First-principles data

r²SCAN run on Co15Ni2Sn [P4/nmm] finished: E_form = 0.01 eV atom⁻¹